DFT results

r²SCAN+rVV10 with independent particles and HSE06's gap, at 589 nm gives Ba2OI2 (space group Ibam) a birefringence at 589 nm, if that lies below the direct gap of 0.021 and a refractive index at 589 nm, if that lies below the direct gap of 1.98.
r²SCAN with spin-orbit coupling gives orthorhombic Br2I2In3Tl (space group Pmm2, No. 25) a band gap with spin-orbit coupling in r2SCAN of 1.24 eV.
r²SCAN gives trigonal O28Rb9Tl7V8 (space group P3m1, No. 156) (remark: or more) an electron mass in the heaviest direction of 50 mₑ.
anisotropic Eliashberg theory in PBEsol predicts that trigonal AsI2Sn2 (space group P-3m1, No. 164) has a superconducting temperature by anisotropic Eliashberg theory of 3.6 K.